DFT-r2SCAN gives cleavage fracture on a (111) plane decorated with P_Rh substitutional defects in Rh (space group Fm-3m, cubic) (Γ_P = 4.0 nm⁻² (1 per 4 primitive 2D cells), cell charge q = 0, cleaved between atomic planes spaced by 2.19 Å) (remark: not checked against measurements) a relaxed work of separation W_sep (both surfaces combined) of 3.68 J/m².